Calculated properties

At the harmonic transition-state theory on optB88-vdW//rev-vdW-DF2 level, the elementary step Ir(cyclo[CCHCHCHCH])(CH$_2$CHCHCH$_2$)(ads) → Ir(CH$_2$CHCHCH$_2$)(ads) + cyclo[CCHCHCHCH](ads) on the Ir(100) surface (remark: the same calculation in rev-vdW-DF2 missed its lab check on barriers) shows a log10 of the reverse reaction rate per site in s⁻¹ at unit coverages and 300 °C of 9.8.

At the ωB97X-D3(BJ) level, the transition state for gas-phase ligand exchange between IrCl(CO)$_3$ and SiH(CH$_3$)$_3$ to give IrH(CO)$_3$ and SiCl(CH$_3$)$_3$ (2-step reaction in the singlet state, step 1) shows a r(Si–Cl) for the bond made in the reaction of 3.41 Å and a Mayer bond order of the Si–Cl bond formed in the reaction of 0.00.

At the r²SCAN+rVV10 level, a single H adatom on the Zr(0001) surface (remark: this method missed its lab check on barriers; the slab's magnetism may be an artefact) shows an activation energy for adatom hopping along the easiest direction of 0.312 eV.

At the rev-vdW-DF2 level, the band of the rock of SiH3 bonded to Ge (2 modes per cell) at the reacting site after the step SiH3CH3(g) → SiH3* + CH3* (at the two atoms of one dimer (bare Si and bare Ge)) on otherwise H-covered Si(001)-2×1 (2.4 nm² cell) (remark: the product may have lower forms) shows an ω$_{harm}$ (intensity-weighted mean) of 486 cm⁻¹.

At the PW6B95-D3(BJ)//ωB97X-D3(BJ) level, the ligand-exchange pathway from Ti(CH$_3$)Br$_3$ + Al(CH$_3$)$_3$ to Ti(CH$_3$)$_2$Br$_2$ + Al(CH$_3$)$_2$Br in the gas phase (remark: not checked against measurements; a lower saddle may exist) shows an enthalpy of the singlet transition state for step 1 of 2 relative to the separated reactants at 298 K of -20.6 kJ/mol.

According to HSE06 ΔSCF on r²SCAN+rVV10 geometries, a C atom (bonded to O and S, and to O of the surface) of intact adsorbed COS on OH-terminated m-HfO$_2$($\bar{1}$11) (terminal OH: 2.3 nm⁻², bridging OH: 2.3 nm⁻²) (adsorbed at an areal density of 0.76/nm²) (remark: its lab check passed, but had no case like this; at best metastable, as a reacted form is lower; less sure, as electrons probably drifted into a level that the hole pulls down) has a C 1s binding energy (referenced to the vacuum level of the adsorbate-free surface, calibrated to one measured line) of 294.12 eV.

According to PBEsol at r²SCAN's lattice, the ($\mathrm{Mg_{Si}}$ + $\mathrm{P_{Si}}$) complex in 4H-SiC in P6$_3$mc (polytype 4H, defect charge -1, local symmetry C1) has a shortest P–C bond length at the defect of 1.738 Å.

According to r²SCAN, the point defect $\mathrm{Ru_{Ti}}$ in tetragonal SrTiO$_3$ (total magnetization (μB): 2 for q = 0, 1 for q = -1) (remark: depends on the cell's size; may include a distortion of the host itself; such values missed their lab check) has an E$_{rel}$ (q = 0, from the q = -1 geometry) of 0.63 eV, a mean number of phonons emitted (Huang–Rhys factor) on relaxing in charge state 0 from the charge -1 geometry of 13, an effective phonon energy ħΩ in charge state 0, along the 0/-1 configuration coordinate of 34 meV, an E$_{rel}$ (q = -1, from the q = 0 geometry) of 0.63 eV, a mean number of phonons emitted (Huang–Rhys factor) on relaxing in charge state -1 from the charge 0 geometry of 13 and an effective phonon energy ħΩ in charge state -1, along the 0/-1 configuration coordinate of 34 meV.

According to rev-vdW-DF2//r²SCAN+rVV10, the etch step F2(g) → F (on a further Ge and a further Ge) + F (on the site's own Ge), with the surface's Ge-Ge parted (the first reaction of F2 near the Ge-Si back bond of (*Ge)(*Si)GeF2; once the site has reacted with 1 F2) on (2×1) Si$_{0.5}$Ge$_{0.5}$(100) with one fluorine atom chemisorbed on each atom of the surface dimers (at a site with one Ge that starts bonded to F at 1.72, F at 1.78, Si at 2.40 and Ge at 2.43 Å, 1.22 nm² cell) (remark: not checked against measurements; one random arrangement of the alloy) has a reactant adsorption energy (negative if bound) of -0.06 eV and a relative energy of the product (separated reactants = 0) of -4.71 eV.

According to r²SCAN+rVV10, an F atom (bonded to Zr of the surface) of reacted CF2 (split into CHFO (with OH from the slab, on Zr) and F (on Zr)) on hydroxylated monoclinic ZrO$_2$($\bar{1}$11) surface (4.5 bridging OH/nm²) (adsorbed at an areal density of 0.75/nm²) (remark: other products may be lower) has a fluorine–zirconium bond distance to the surface of 2.00 Å and a vertical position with respect to the top non-H surface atom prior to adsorption of 0.8 Å.

According to PBEsol on HSE06 geometries, the point defect $\mathrm{As_{In}}$ in indium phosphide (InP) (charge +1, spin 1/2, about Td symmetry, nucleus: P with 1 As at 2.47 Å and 3 In at 2.60 Å, with the most spin, mean of 4 alike) (remark: the isotropic part lacks core polarization; in a test radical the isotropic part was over 25% off the all-electron value) has a ³¹P isotropic hyperfine interaction a$_{iso}$ of 199 MHz and a ³¹P anisotropic hyperfine coupling constant b (A∥ = a + 2b) of 46.9 MHz.

At the ωB97M(2) with measured sublimation enthalpies level, the reaction NiCp2(g) + 25 O3(g) → Ni(s) + 10 CO2(g) + 25 O2(g) + 5 H2O(g) (remark: the same calculation in ωB97M-V missed its lab check) shows a reaction enthalpy ΔH at T = 298 K of -101.34 eV.